B3LYP-D4/C-PCM with no outer waters predicts that aqueous [TiF2(H2O)4]²⁺ (octahedral, singlet) has a r(Ti–F) of 1.763 angstrom, a r_min(Ti–O_water) of 2.019 angstrom and a largest Ti–Ow bond distance of 2.087 angstrom.